Within r²SCAN, monoclinic IrNi (No. 12) is found to have a Ni–Ir nearest-neighbor distance of 2.56 Å.